First-principles data

Q: What does BEEF-vdW give for a neutral Ti monovacancy in Al₃Mn₄Ti₂ (P3̄m1) (36-atom supercell)?
A: The DOS near EF (about ±0.4 eV) is 0.737 states/eV per atom, the electron spin polarization in an energy window around EF is -33.75 %, the net spin magnetic moment per cell is 15.39 Bohr magnetons and the maximum local spin moment is 2.320 Bohr magnetons.

Task: estimate the HSE result for a neutral Ge vacancy in Sc4GeS2 (P21/m) (28-atom cell, from the pure elements) (remark: doubtful: it includes the strain energy of another functional's geometry).
Answer: formation energy 2.9 eV